## reaction Ru(tmm)(CO)3* → Ru(CO)3* + tmm* on Ru(0001) precovered with 10.1 O per nm², 1.59 nm² cell, tmm: trimethylenemethane
rev-vdW-DF2 results
remark: the barrier may be far too high, as the path may not begin at the reactant's lowest pose; DFT didn't follow the whole path
length of the breaking Ru-C bond in the transition state: 3.32 Å
modulus of the imaginary harmonic frequency of the transition structure on a rigid slab: 21 cm-1
net Bader charge of the adsorbate at the transition state: 0.06 e
ΔZPE‡ (forward): -0.07 eV